1. Ag8Cd3Sn4VSe12S4 (Cm): r2SCAN+rVV10 cell volume per atom 26 Å3/atom
2. Sr3Bi2Se6 (Cmcm): r2SCAN bulk modulus B 46 GPa